Simulation summary

rutile GeO2 (space group P4_2/mnm, #136), Ni substitutional on Ge, charge -2, spin 1, about D2h symmetry, nucleus: Ge with 6 O at 1.81 to 1.93 Å, 2.84 Å from the atom with the most spin, mean of 2 alike / HSE06 (remark: the isotropic part lacks core polarization) / isotropic hyperfine coupling A_iso of the ⁷³Ge nucleus: 2.31 MHz / anisotropic ⁷³Ge hyperfine coupling constant b (A∥ = a + 2b): -0.08 MHz
Ge, vacancy adjacent to substitutional C, at the measured lattice, charge -2, spin 1, about Cs symmetry, nucleus: Ge with 1 C at 1.99 Å and 3 Ge at 2.48 to 2.51 Å, 1.99 Å from the atom with the most spin, mean of 3 alike / DD-PBE0 on HSE06 geometries (remark: the isotropic part lacks core polarization) / isotropic hyperfine coupling A_iso of the ⁷³Ge nucleus: 3.87 MHz / anisotropic ⁷³Ge hyperfine coupling constant b (A∥ = a + 2b): -0.11 MHz
AlN, Si substitutional on Al adjacent to a Ge substitutional on Al, charge +1, spin 1/2, about Cs symmetry, nucleus: Ge with 4 N at 1.93 to 2.24 Å, part of the defect and with the most spin / DD-PBE0 on HSE06 geometries (remark: this charge is never the stable one; the isotropic part lacks core polarization) / isotropic hyperfine coupling A_iso of the ⁷³Ge nucleus: -718 MHz / anisotropic ⁷³Ge hyperfine coupling constant b (A∥ = a + 2b): -8.96 MHz
cubic Y2O3, N substitutional on O adjacent to a Ge substitutional on Y, charge +3, spin 1/2, on the Y site with 6 O at a mean 2.28 Å, about C1 symmetry, nucleus: Ge with 4 O at 1.85 to 1.94 Å and 1 N at 1.90 Å, part of the defect, 1.9 Å from the atom with the most spin / r2SCAN on HSE06 geometries (remark: the isotropic part lacks core polarization) / isotropic hyperfine coupling A_iso of the ⁷³Ge nucleus: 23.8 MHz / anisotropic ⁷³Ge hyperfine coupling constant b (A∥ = a + 2b): 0.57 MHz